{"formula": "InSb2GaAlAs5", "sg": "No. 8", "xc": "r2SCAN meta-GGA", "theoretical bandgap energy [eV]": 0.22}
{"formula": "Cr2InB2", "sg": "No. 65", "xc": "DFT-LDA", "DOS near E_F (about ±0.4 eV) [states/eV per atom]": 0.715}
{"formula": "Mg2Pd3Ga", "sg": "No. 164", "case": "keeping the Mg2Pd3Sn lattice", "xc": "DFT (PBEsol)", "DOS near E_F (about ±0.2 eV) [states/eV per atom]": 0.416, "isotropically averaged Drude plasma energy [eV]": 6.881, "basal-plane Drude plasma energy ħω_p [eV]": 6.958, "c-axis unscreened plasma energy [eV]": 6.725, "mean ρ_0 × λ over crystal directions [10⁻¹⁶ Ω m²]": 9.058, "ab-plane ρ × λ [10⁻¹⁶ Ω m²]": 8.808}
{"formula": "Ti4Zn", "sg": "No. 139", "case": "biaxially strained by +2.4% in the (100) plane", "xc": "DFT (PBEsol)", "remark": "without LO-TO splitting", "maximum zone-center phonon frequency (no LO-TO splitting) [cm^-1]": 242}
{"formula": "BaIrZnIn", "sg": "No. 160", "xc": "MS-B86bl", "DOS near E_F (about ±0.2 eV) [states/eV per atom]": 0.655, "mean Fermi speed [10⁵ m/s]": 3.600}
{"formula": "SrS2", "sg": "I4/mcm", "xc": "DFT-LDA", "formation energy from the elements [eV per atom]": -1.72}
{"formula": "NaHF2", "sg": "No. 166", "xc": "r2SCAN meta-GGA", "ε(0)": 5.1}
{"formula": "BaZnTiSe4", "sg": "No. 125", "xc": "r²SCAN+SOC", "formation energy from the elements [eV per atom]": -1.48}